Calculated properties

Task: estimate the r2SCAN-L result for SiNiGe (space group Pnma, no. 62).
Answer: DOS within ~0.4 eV of EF 0.332 states/eV per atom

Q: What does GFN1-xTB (tight binding) give for Nb4TeS7 (space group P3m1) (+3.38% shear strain between [11-20] and [0001]) (remark: doubtful: it relaxed to a cell whose proportions differ from the given one's by over 8%)?
A: The DOS within ~0.4 eV of EF is 0.888 states/eV per atom, the strain energy per atom is -21.96 meV/atom and the σ_shear is 1.103 GPa.

Task: estimate the DFT-PBEsol result for Rh₄CuNiAl₆ (space group C2/m, no. 12).
Answer: DOS within ~0.4 eV of EF 0.393 states/eV per atom, GH 68.95 GPa, isotropic Young's modulus in the Voigt–Reuss–Hill (VRH) scheme 184.3 GPa, Poisson's ratio (Hill) 0.337, longitudinal wave velocity of the polycrystalline aggregate 6.132 km/s and transverse sound velocity vt of the polycrystalline aggregate 3.044 km/s

Q: What does DFT-r2SCAN give for YSc2Al2N5 (space group C2/m) (-0.5% biaxial strain in the (001) plane)?
A: The a is 5.395 Å, the unit-cell parameter b is 15.66 Å, the lattice parameter c is 5.422 Å, the theoretical density is 4.647 g/cm³, the ⟨dNN⟩ is 2.131 Å and the smallest first-neighbour distance of scandium is 2.174 Å.